Calculated properties

Task: estimate the PET-OMat-S (machine-learned potential) result for the vanadium molybdenum nitride VMoN$_2$ (Amm2, No. 38).
Answer: G$_{Hill}$ 201.9 GPa, Young's modulus (Voigt–Reuss–Hill average) 508.3 GPa, ν$_H$ 0.259, polycrystalline longitudinal elastic wave velocity v$_l$ 8.963 km s⁻¹, polycrystalline transverse sound velocity 5.115 km s⁻¹ and Debye temperature from elastic constants 801.7 K

Q: What does PET-MAD-S 1.6 (machine-learned potential) give for the lithium yttrium telluride LiYTe$_2$ (P3m1, No. 156)?
A: The G$_{Hill}$ is 11.57 GPa, the Young's modulus (Voigt–Reuss–Hill average) is 30.58 GPa, the elastic modulus C$_{11}$ is 60.12 GPa, the elastic modulus C$_{12}$ is 15.99 GPa, the elastic modulus C$_{13}$ is 15.43 GPa and the elastic modulus C$_{33}$ is 45.05 GPa.

Task: estimate the EAM (force field) result for PtAl$_5$ intermetallic (C2/m, No. 12).
Answer: G$_{Hill}$ 43.79 GPa, Young's modulus (Voigt–Reuss–Hill average) 116.1 GPa, ν$_H$ 0.325, polycrystalline longitudinal elastic wave velocity v$_l$ 5.383 km s⁻¹, polycrystalline transverse sound velocity 2.738 km s⁻¹ and Debye temperature from elastic constants 365.3 K

Task: estimate the PET-OMat-S (machine-learned potential) result for the hafnium titanium indium carbide Hf$_2$TiInC (P4/mmm, No. 123).
Answer: G$_{Hill}$ 77.32 GPa, Young's modulus (Voigt–Reuss–Hill average) 196.4 GPa, elastic modulus C$_{11}$ 269.6 GPa, elastic modulus C$_{12}$ 81.56 GPa, elastic modulus C$_{13}$ 79.83 GPa and elastic modulus C$_{33}$ 258.6 GPa

Q: What does MACE-MPA-0 (machine-learned potential) give for Ag2ZnGa2 (P-3m1)?
A: The G$_{Hill}$ is 12.53 GPa, the Young's modulus (Voigt–Reuss–Hill average) is 35.26 GPa, the elastic modulus C$_{11}$ is 84.91 GPa, the elastic modulus C$_{12}$ is 50.92 GPa, the elastic modulus C$_{13}$ is 46.66 GPa and the elastic modulus C$_{33}$ is 110.2 GPa.

Task: estimate the MACE-MPA-0 (machine-learned potential) result for TaNb$_5$AsP$_5$ (Imm2, No. 44).
Answer: G$_{Hill}$ 109.1 GPa, Young's modulus (Voigt–Reuss–Hill average) 277.7 GPa, ν$_H$ 0.272, polycrystalline longitudinal elastic wave velocity v$_l$ 6.756 km s⁻¹, polycrystalline transverse sound velocity 3.780 km s⁻¹ and Debye temperature from elastic constants 498.6 K

Q: What does PET-OMAD-S (machine-learned potential) give for the scandium lead germanide Sc$_4$Pb$_3$Ge (Cm, No. 8)?
A: The G$_{Hill}$ is 27.78 GPa, the Young's modulus (Voigt–Reuss–Hill average) is 73.61 GPa, the max. Γ phonon freq. (computed cell) is 226.7 cm-1, the alloy formation enthalpy from the Cmcm parent compounds ScPb and ScGe is 61.91 meV atom⁻¹, the ν$_H$ is 0.325 and the polycrystalline longitudinal elastic wave velocity v$_l$ is 3.688 km s⁻¹.

Q: What does PBEsol give for the strontium calcium sulfide Sr$_2$CaS$_3$ (P-3m1, No. 164)?
A: The G$_{Hill}$ is 36.33 GPa, the Young's modulus (Voigt–Reuss–Hill average) is 89.51 GPa, the elastic modulus C$_{11}$ is 100.7 GPa, the elastic modulus C$_{12}$ is 28.94 GPa and the elastic modulus C$_{13}$ is 36.94 GPa.

Task: estimate the PET-OMat-S (machine-learned potential) result for Ac4SeS3Br4 (I-42m).
Answer: G$_{Hill}$ 12.90 GPa, Young's modulus (Voigt–Reuss–Hill average) 35.26 GPa, max. Γ phonon freq. (computed cell) 261.3 cm-1, alloy formation enthalpy from the P4/nmm parent compounds AcSBr and AcSeBr 4.243 meV atom⁻¹, ν$_H$ 0.367 and polycrystalline longitudinal elastic wave velocity v$_l$ 3.224 km s⁻¹

Q: What does PET-MAD-S 1.6 (machine-learned potential) give for the copper silicide Cu$_5$Si (P-62m, No. 189)?
A: The G$_{Hill}$ is 62.89 GPa, the Young's modulus (Voigt–Reuss–Hill average) is 165.1 GPa, the elastic modulus C$_{11}$ is 230.2 GPa, the elastic modulus C$_{12}$ is 119.9 GPa, the elastic modulus C$_{13}$ is 87.51 GPa and the elastic modulus C$_{33}$ is 272.4 GPa.

Q: What does SevenNet-l3i5 (machine-learned potential) give for ScAgCuGa intermetallic (F-43m, No. 216)?
A: The G$_{Hill}$ is 11.54 GPa, the Young's modulus (Voigt–Reuss–Hill average) is 33.31 GPa, the elastic modulus C$_{11}$ is 102.4 GPa, the elastic modulus C$_{12}$ is 94.54 GPa, the elastic modulus C$_{44}$ is 22.77 GPa and the ν$_H$ is 0.443.

Task: estimate the PET-MAD-S 1.6 (machine-learned potential) result for Hf$_4$RhCu intermetallic (P4/mmm, No. 123).
Answer: G$_{Hill}$ 47.97 GPa, Young's modulus (Voigt–Reuss–Hill average) 127.1 GPa, elastic modulus C$_{11}$ 171.1 GPa, elastic modulus C$_{12}$ 84.60 GPa, elastic modulus C$_{13}$ 105.8 GPa and elastic modulus C$_{33}$ 151.0 GPa